diamond cubic silicon
functional: r²SCAN
infrared intensity sum: 0.00 km/mol

monoclinic Eu5O12Ru2 (space group C2/m, no. 12)
functional: PBEsol+U
infrared intensity sum: 22093 km/mol
wavenumber of the highest-lying longitudinal polar phonon: 702 cm⁻¹